Calculated properties

formula, symmetry, system, theory, remark, result
tetragonal KAuC2, P4/mmm, -, mBEEF, -, theoretical widest gap near the Fermi level 2.192 eV; theoretical gap between filled and empty levels 2.192 eV
rhombohedral ordered In0.6Ga0.4P0.4Sb0.6, R3m, "(11-20) surface, 4.3 Å slab", PBEsol, -, surface energy 0.37 J/m²
tetragonal Ti2TaSi2, P4/mbm, "(100) surface, 10.0 Å slab", AM05, -, work function 3.73 eV
hexagonal Sr3MnN3, P63/m, "(0001) surface, 5.2 Å slab", r2SCAN, -, surface energy 0.69 J/m²
trigonal Ni2Ag2In5Bi, P3m1, -, SevenNet-0 (machine-learned potential), without LO-TO splitting, top optical phonon 169 cm⁻¹
monoclinic ordered Cd0.25Zn0.75S0.5Te0.5, Cm, "Cu-on-Zn substitution (site 6 of 6), substitution level 1/12", r2SCAN+D3(BJ)-ATM, -, substitution energy 1.17 eV
IrPdZnSn, I-4m2, "neutral Sn vacancy, 32-atom cell, from the pure elements", HSE06, doubtful: it includes the strain energy of another functional's geometry, defect formation energy 1.75 eV
monoclinic Mg2PdAu8, C2/m, -, r2SCAN+SOC, -, density of states within about 0.4 eV of the Fermi level 0.274 states/eV per atom
MgGaAs, C2, "(100) surface, 7.4 Å film", PBEsol, -, ionization potential 4.55 eV
trigonal cesium hexachloroplumbate(IV), P-3, "neutral vacant Cl site, calculated in a cell of 27 atoms", revM11, -, theoretical gap between filled and empty levels 5.501 eV; net spin moment of the cell 1 μB; largest spin moment on one atom 0.233 μB
trigonal Ba3YNb2O9, P-3m1, "neutral interstitial Y, 30-atom supercell, referenced to the pure elements", HSE06, doubtful: it includes the strain energy of another functional's geometry, defect formation energy 5.66 eV
Hf6Zr2CN7, Pmmm, -, LDA, -, density of states within about 0.4 eV of the Fermi level 0.271 states/eV per atom
monoclinic TiMn2S6, C2/m, -, rVV10, -, energy of formation -0.93 eV per atom
Zr2Rh2Ag, P4/mbm, -, PBEsol+DMFT, -, largest lasting moment of a d shell in the paramagnet 0.000 μB; largest instantaneous moment of a d shell 1.206 μB; mass enhancement of the quasiparticles 1.024
double perovskite LiLa2SbO6, -, "neutral vacant Li site, calculated in a cell of 40 atoms", r2SCAN, -, net spin moment of the cell 1 μB; largest spin moment on one atom 0.092 μB
tetragonal Sr3HfNb2O9, P4/mmm, "neutral vacant Sr site (site 2 of 2), calculated in a cell of 30 atoms", r2SCAN, -, density of states within about 0.4 eV of the Fermi level 0.172 states/eV per atom